DFT results

Pbcn Hf0.5Zr0.5O2 (100) slab in vacuum (6 cation layers), indexed on a 4.9 × 5.7 × 5.2 Å cell, Hf and Zr in alternate planes, with 1 × (O replaced by NH) on each face per 30 Å² cell
functional: r2SCAN+rVV10
remark: not checked against measurements
parent bulk phase energy with the monoclinic (P21/c) bulk set to zero: 131.9 meV per cation